Computed values

crystal	method	remark	log10(k$_f$/s⁻¹) at 200 °C	log10(k$_f$/s⁻¹) at 300 °C	log10(k$_f$/s⁻¹) at 400 °C	log10 of the reverse reaction rate per site in s⁻¹ at unit coverages and 300 °C	log10 of the fraction of gas-phase collisions with the surface that lead to reaction at 300 °C
reaction Al(N(CH$_3$)$_2$)(C$_2$H$_5$)$_2$* → Al(C$_2$H$_5$)$_2$* + N(CH$_3$)$_2$* on Al/Sc-terminated Al$_3$Sc(111)	harmonic transition-state theory on rev-vdW-DF2	this method missed its lab check on barriers	7.2	8.3	9.1	8.6	0.0